Computed values

transition-state theory on r2SCAN+rVV10 (no better than guessing on published processes) run on clean Mo(110) vs. amorphous SiO2 with 4.1 OH/nm², initial uptake of MoOF4 after the inhibitor acetylacetone (enol) (100 Pa; a full layer wherever it stays), P_prec = 10 Pa (remark: this method missed its lab check on sticking probabilities; first steps on ideal surfaces, not a film's selectivity; one patch of a glass that a learned potential made; the limits are for a further step that takes 1 s or no time; the slab has a lower form; this approach missed its lab check on selectivity; uptake on Mo(110) is rough) finished: log10 uptake-rate ratio, Mo(110) over SiO2, at 250 °C (lower bound) = -6.0, log10 uptake-rate ratio, Mo(110) over SiO2, at 400 °C (lower bound) = -7.8, log10 uptake-rate ratio, Mo(110) over SiO2, at 550 °C (lower bound) = -8.8, upper limit of log10 of the uptake rate on Mo(110) over that on SiO2 at 250 °C = 0.0, upper limit of log10 of the uptake rate on Mo(110) over that on SiO2 at 400 °C = -0.4, upper limit of log10 of the uptake rate on Mo(110) over that on SiO2 at 550 °C = -0.2
transition-state theory on rev-vdW-DF2//r2SCAN+rVV10 run on Si(110) with H termination away from the reaction site, reaction H2O(g) → OH* + H* (dissociative adsorption) at two bonded surface atoms (bare Si and bare Si), lateral cell area of 1.25 nm² (remark: r2SCAN+rVV10 missed its lab check on barriers) finished: log₁₀ of the first-order rate constant for reaction from the adsorbed state, in s⁻¹, at 800 °C = 10.9, log₁₀ of the first-order rate constant for reaction from the adsorbed state, in s⁻¹, at 1000 °C = 11.2
PBEsol + Landauer transport run on Σ89 (850)[001] symmetric tilt grain boundary in fcc Rh (remark: the same calculation in r2SCAN missed its lab check) finished: specific resistance = 0.322 fΩ m², 1 − T̄ (T̄ = mean electron transmission probability) = 42.9 %, Landauer–Büttiker conductance per unit area = 1.331 ×10¹⁵ S/m²
r²SCAN run on InGaZnO4 quenched into the amorphous state at 270 K ps⁻¹, Ga atom (bonded to 4 O; 3.00 Å from the defect) at an O vacancy (charge +2; the missing O was bonded to 1 Ga and 2 Zn; nearest metals Ga at 2.0 Å, Ga at 3.0 Å, Zn at 3.0 Å, Zn at 3.0 Å and Ga at 3.1 Å) (remark: such values missed their lab check; a learned potential made the glass; includes a lasting rearrangement of the glass) finished: ⁷¹Ga QCC (C_Q) = 16.6 MHz, asymmetry parameter of the nuclear quadrupole interaction = 0.25